First-principles data

## CH3CH2CH2CH adsorbed on N/Ti-terminated TiN(100)
rev-vdW-DF2 results
shortest bond from adsorbate C to surface N: 1.46 Å
shortest bond from adsorbate C to surface Ti: 2.18 Å
longest C-C bond length within the adsorbate: 1.53 Å